Calculated properties

rhombohedral OsAs6O12 (space group R-3, #148) by r2SCAN+D3(BJ) -> theoretical density 5.136 g/cm³, mean distance to the closest neighbouring atom 1.811 Å, cell length a 10.14 Å, unit-cell edge length c 9.066 Å, avg. NN distance at the As site (7 neighbors) 2.496 Å
Si (space group Pm-3m) by PBEsol+SOC -> DOS within ~0.2 eV of EF 0.425 states/eV per atom
HfZrTaNbSn2 (space group Ama2) by DFT-HSE06 -> calculated band gap Eg 0.00 eV
trigonal In3Ga4BN8 (space group P3m1, #156) by DFT-r2SCAN -> atomic volume 12.3 A^3/atom